Computed values

m-HfO₂, N–vacancy defect pair (N_O–Va_O), charge 0, spin 1/2, on the O site with 4 Hf at a mean 2.20 Å and the O site with 3 Hf at a mean 2.08 Å, about C1 symmetry, nucleus: Hf with 6 O at 2.06 to 2.25 Å and 1 N at 2.19 Å, 6.16 Å from the atom with the most spin by r2SCAN on HSE06 geometries (remark: hardly checked against measurements for such a metal; the orbital term is left out, and may be large; the isotropic part lacks core polarization) → ¹⁷⁷Hf isotropic hyperfine parameter a_iso 19.6 MHz, ¹⁷⁷Hf dipolar HFC A_dip (A∥ = A_iso + 2A_dip) 0.89 MHz